{"formula": "4H-CSi", "case": "B_Si-Mg_Si pair, in its lowest form at each charge", "xc": "HSE06", "remark": "not checked against measurements", "minimum principal component of the elastic dipole tensor, charge state -2, Fermi level at the valence band maximum (positive for expansion) [eV]": -2.2, "second-largest principal value of the elastic dipole tensor Pij at q = -2 with the Fermi level at the valence band edge (positive sign for expansion) [eV]": 0.2, "largest eigenvalue of the defect force-dipole tensor at charge -2, with the Fermi level at the valence band edge (positive when the defect expands the lattice) [eV]": 8.1}